Ca2VAsO7 in Cm
functional: r²SCAN
remark: without LO-TO splitting
highest zone-center phonon frequency: 937 cm⁻¹